AlGaIn2Sb4 (Pm, No. 6)
functional: DFT-HSE06
calculated bandgap energy: 0.44 eV